Simulation summary

- D019 MoCo3 (space group P6_3/mmc): PBEsol lattice constant a 5.035 Å, lattice constant c 4.027 Å, density 10.24 g/cm³, mean distance to the nearest neighbour 2.459 Å, shortest distance between two atoms 2.443 Å; vs experiment: a = 5.13, c = 4.119 Å (κ, MgCd3 type)
- Hf3PtSe8 (space group C2/m), nanosheet, number of layers: 2: N12 theoretical smallest direct gap 0.564 eV